{"compound": "monoclinic (P21/c) ZrO2 with La on 12.5% of the cation sites, Ce on 6.25% of the cation sites and compensating vacancies on 3.12% of the O sites", "system": "stress-free, one quasi-random Zr26La4Ce2O62 cell", "method": "r²SCAN", "remark": "not checked against measurements", "shortest edge of the pseudocubic cell [Å]": 5.249, "middle edge of the pseudocubic cell [Å]": 5.297, "longest edge of the pseudocubic cell [Å]": 5.394}
{"compound": "MgO", "space_group": "Fm-3m", "system": "Ni on Mg's site, neutral, 2 unpaired electrons", "method": "r2SCAN + T-matrix and Boltzmann transport", "remark": "this method missed its lab check; leaves out scattering by the defect's spin or reorientation", "lattice thermal conductivity at 300 K (1e17 defects/cm³) [W/(m K)]": 53.8, "lattice thermal conductivity at 300 K (1e18 defects/cm³) [W/(m K)]": 53.6, "lattice thermal conductivity at 300 K (1e19 defects/cm³) [W/(m K)]": 52.6, "lattice thermal conductivity at 300 K (1e20 defects/cm³) [W/(m K)]": 45.9, "lattice thermal conductivity at 300 K (1e21 defects/cm³) [W/(m K)]": 29.0}
{"compound": "4H-silicon carbide", "system": "H(i)–H(i), 4H polytype, charge 0, C3v symmetry, atom: the other of the defect's two H, with 1 H as neighbours", "method": "r²SCAN", "single-atom (Einstein) wavenumber (stiffest axis, with all other atoms held) [cm-1]": 2918, "single-atom (Einstein) wavenumber (middle axis, with all other atoms held) [cm-1]": 1197, "single-atom (Einstein) wavenumber (softest axis, with all other atoms held) [cm-1]": 1176}
{"compound": "gas-phase ion-pair formation e⁻ + i-C3F7I → CF3CICF3⁺ + F⁻ + e⁻", "system": "parent molecule: heptafluoro-2-iodopropane", "method": "ωB97M-V//ωB97X-D3(BJ)", "remark": "not checked against measurements", "thermochemical threshold energy at 0 K [eV]": 10.40}